BeZnSi₂P₄ in I4̄, tetragonal, temperature: 300, grain: 20, mass of: Zn, mass: 24.3 | Boltzmann equation in r2SCAN, with Zn's mass set to 24.3 | mean lattice thermal conductivity in grains of 20 nm at 300 K by the Boltzmann equation in r2SCAN, with one element's mass changed: 8.36 W/(m K)